Simulation summary

Formula; Case; Functional; Remark; Result
F-terminated amorphous Al2O3 (7.2 F nm⁻²); F atom (bonded to Al of the surface) of intact adsorbed ClF3, coverage 0.90 per nm²; HSE06 ΔSCF on r2SCAN+rVV10 geometries; "not checked against measurements; one small patch, and a learned potential made the glass; the surface is metastable, as it has a lower form; partly dissociated, with a bond stretched by over 18%; a bond of the surface opens"; core-level F 1s binding-energy shift (relative to F bonded to Cl in gaseous ClF3, 1.71 Å from its heavy neighbour) -0.36 eV
a-SiO2 functionalized with OH at 4.1 groups/nm²; "F atom (in a molecule with no bond to the surface; bonded to Cl; accepting an H bond from O; one of 2 alike) of intact adsorbed ClF3, coverage 0.69 per nm²"; HSE06 ΔSCF on r2SCAN+rVV10 geometries; "not checked against measurements; one small patch, and a learned potential made the glass; the surface is metastable, as it has a lower form"; core-level F 1s binding-energy shift (relative to F bonded to Cl in gaseous ClF3, 1.71 Å from its heavy neighbour) -1.36 eV
hydroxylated m-HfO2(-111) slab with 2.3 singly coordinated and 2.3 bridge-bonded OH groups per nm² of surface; "F atom (bonded to C; one of 3 alike) of intact adsorbed CF4, coverage 0.76 per nm²"; HSE06 ΔSCF on r2SCAN+rVV10 geometries; not checked against measurements; core-level F 1s binding-energy shift (relative to F bonded to C in gaseous CF4) -0.73 eV